DFT results

Ag2ScNaCl6 in R3, at a pressure of 3 GPa
functional: HSE06
remark: doubtful
electron effective mass: 2.47 m_e

zinc nitride (Zn3N2) in I4/mmm
functional: PBEsol
density: 6.462 g/cm³
mean distance to the nearest neighbour: 1.960 Å
lattice constant a: 3.074 Å
lattice constant c: 12.19 Å
mean distance from the Zn site to its first shell of neighbours: 2.124 Å
measured: Zn3N2 (cubic, Ia-3): density 6.22 g/cm³ (298 K)